DFT results

| compound | case | method | result |
|---|---|---|---|
| second transition state in the aqueous cleavage of the Si-N bond of Si(SiH3)(NH2)2-NHSiH3 (a cluster model of silicon-rich nitride) by HF | 3 further explicit waters, etchant at 1 mol/L, associative path; at this point: 2 H transfers | B3LYP-D4/C-PCM | Si-N bond distance (bond to the leaving group) 1.718 Å; abs(ν_imag) 865 1/cm |
| seventh intermediate in the aqueous cleavage of the Si-N bond of Si(NH2)2F-NHSiH3 (a cluster model of silicon nitride) by water (helped by H3PO4) | 3 further explicit waters, etchant at 1 mol/L, associative path; at this point: adduct | B3LYP-D4/C-PCM | Si-N bond distance (bond to the leaving group) 1.968 Å |
| the fifth intermediate in the aqueous cleavage of the Si-N bond of Si(NH2)2F-NHSiH3 (a cluster model of silicon nitride) by acetic acid | 3 further explicit waters, etchant at 1 mol/L, associative path; at this point: adduct | B3LYP-D4/C-PCM | Si-N bond distance (bond to the leaving group) 1.923 Å |
| first intermediate in the aqueous cleavage of the Si-N bond of Si(NH2)2F-NHSiH3 (a cluster model of silicon nitride) by HF with H3PO4 | 3 further explicit waters, etchant at 1 mol/L, its parts already together, associative path; at this point: adduct | B3LYP-D4/C-PCM | Si-N bond distance (bond to the leaving group) 1.714 Å |
| fifth intermediate in the aqueous cleavage of the Si-N bond of Si(NHSiH3)F2-NHSiH3 (a cluster model of silicon nitride) by HF with H3O⁺ | 3 further explicit waters, etchant at 1 mol/L, its parts already together, associative path; at this point: adduct | B3LYP-D4/C-PCM | Si-N bond distance (bond to the leaving group) 1.944 Å; new-bond length d(Si–O) 1.755 Å; ∠(new bond, bond to LG) 91 degrees |
| third transition state for Si–N bond cleavage by aqueous HF in the silicon nitride cluster model Si(NH2)2(OH)-NHSiH3 | 3 further explicit waters, etchant at 1 mol/L, associative path; at this point: 3 H transfers | B3LYP-D4/C-PCM | Si-N bond distance (bond to the leaving group) 1.736 Å; abs(ν_imag) 776 1/cm |
| second saddle point along the path for aqueous-phase Si–N cleavage by OH⁻ in a Si(NH2)2F–N(SiH3)2 cluster representing silicon nitride | 3 further explicit waters, etchant at 1 mol/L, associative path; at this point: Si-N breaks | B3LYP-D4/C-PCM | Si-N bond distance (bond to the leaving group) 2.612 Å; abs(ν_imag) 71 1/cm |
| fourth intermediate in the aqueous cleavage of the Si-N bond of Si(NH2)2F-NHSiH3 (a cluster model of silicon nitride) by HF2⁻ | 3 further explicit waters, etchant at 1 mol/L, associative path; at this point: adduct | B3LYP-D4/C-PCM | Si-N bond distance (bond to the leaving group) 2.048 Å |
| fourth transition state in the aqueous cleavage of the Si-N bond of Si(NH2)2F-NHSiH3 (a cluster model of silicon nitride) by HF with H3PO4 | 3 further explicit waters, etchant at 1 mol/L, its parts already together, associative path; at this point: 2 H transfers | B3LYP-D4/C-PCM | Si-N bond distance (bond to the leaving group) 1.778 Å; abs(ν_imag) 139 1/cm |
| the second transition state in the aqueous cleavage of the Si-N bond of Si(NH2)2F-NHSiH3 (a cluster model of silicon nitride) by HF | no further explicit waters, etchant at 1 mol/L, associative path; at this point: Si-N breaks | B3LYP-D4/C-PCM | Si-N bond distance (bond to the leaving group) 2.989 Å; abs(ν_imag) 71 1/cm |
| first-formed intermediate of the aqueous etch step in which H2O, with the help of H3PO4, breaks the Si-N bond of Si(NHSiH3)2(NH2)-NH2 (a cluster representing silicon nitride) | 3 further explicit waters, etchant at 1 mol/L, associative path; at this point: adduct | B3LYP-D4/C-PCM | Si-N bond distance (bond to the leaving group) 1.745 Å; new-bond length d(Si–O) 1.815 Å; ∠(new bond, bond to LG) 94 degrees |
| second intermediate in the aqueous cleavage of the Si-N bond of Si(OSiH3)2(NH2)-NHSiH3 (a cluster model of silicon oxynitride) by H3PO4 | 3 further explicit waters, etchant at 1 mol/L, associative path; at this point: adduct | B3LYP-D4/C-PCM | Si-N bond distance (bond to the leaving group) 1.957 Å |
| fourth transition state in the aqueous cleavage of the Si-N bond of Si(NH2)2F-NHSiH3 (a cluster model of silicon nitride) by acetic acid | 3 further explicit waters, etchant at 1 mol/L, associative path; at this point: Si-O forms | B3LYP-D4/C-PCM | Si-N bond distance (bond to the leaving group) 1.752 Å; abs(ν_imag) 62 1/cm; length of the forming Si–O bond 2.327 Å; angle between the incoming and leaving groups at the reaction center 175 degrees |
| the fourth transition state in the aqueous cleavage of the Si-N bond of Si(NH2)F2-N(SiH3)2 (a cluster model of silicon nitride) by OH⁻ | 3 further explicit waters, etchant at 1 mol/L, associative path; at this point: H transfer | B3LYP-D4/C-PCM | Si-N bond distance (bond to the leaving group) 1.998 Å; abs(ν_imag) 700 1/cm |
| fourth intermediate in the aqueous cleavage of the Si-N bond of Si(NH2)2F-NH2 (a cluster model of silicon nitride) by acid hydrolysis with H3O⁺ | 3 further explicit waters, etchant at 1 mol/L, associative path; at this point: adduct | B3LYP-D4/C-PCM | Si-N bond distance (bond to the leaving group) 1.943 Å; new-bond length d(Si–O) 1.640 Å; ∠(new bond, bond to LG) 94 degrees |
| first TS of Si-N bond scission by the NH2O⁻ ion in aqueous solution (Si(NHSiH3)3-NH2 cluster model of silicon nitride) | 3 further explicit waters, etchant at 1 mol/L, associative path; at this point: Si-O forms | B3LYP-D4/C-PCM | Si-N bond distance (bond to the leaving group) 1.735 Å; abs(ν_imag) 107 1/cm; length of the forming Si–O bond 2.535 Å; angle between the incoming and leaving groups at the reaction center 80 degrees |